Computed values

V_O + F near the Al2O3/GaN(0001) interface (1.1 Å into the amorphous Al2O3 from interface 1, the Ga face, (0001), of GaN against Al2O3) was studied in HSE (remark: one site in one model; this method missed its lab check), where its isotropic Ga-69 hyperfine coupling constant of the atom with the largest spin density, charge state 0 equals 3154.7 MHz.

Within HSE, a V_As defect in the vicinity of the interface between Al2O3 and the Ga-terminated (001) surface of GaAs (4.7 Å into the GaAs from interface 1, the upper cation-terminated (001) face of GaAs against Al2O3, at a site bonded to 4 Ga) (remark: one site in one model; this method missed its lab check) is found to have an isotropic Ga-69 hyperfine coupling constant of the atom with the largest spin density, charge state +2 of 829.8 MHz.

Within HSE, V_As near the interface of coherently strained Al0.25Ga0.75As on GaAs(001) (3.5 Å into the GaAs from interface 1, at a site bonded to 4 Ga) (remark: one site in one model; the defect moves or rebonds away from this site; this method missed its lab check) is found to have an isotropic Ga-69 hyperfine coupling constant of the atom with the largest spin density, charge state -2 of -153.0 MHz.

Within HSE, an As vacancy near the Al2O3/In0.5Ga0.5As(001) interface with As termination (6.8 Å into the In0.5Ga0.5As from interface 1, the upper As-terminated (001) face of In0.5Ga0.5As against Al2O3, at a site bonded to 2 Ga + 2 In) (remark: one site in one model; this method missed its lab check) is found to have an isotropic Ga-69 hyperfine coupling constant of the atom with the largest spin density, charge state 0 of 1881.5 MHz.

V_N + F near the Al2SiO5/GaN(0001) interface (0.8 Å into the GaN from interface 2, the N face, (000-1), of GaN against Al2SiO5) was studied in HSE (remark: one site in one model; this method missed its lab check), where its isotropic Ga-69 hyperfine coupling constant of the atom with the largest spin density, charge state +1 equals 595.7 MHz.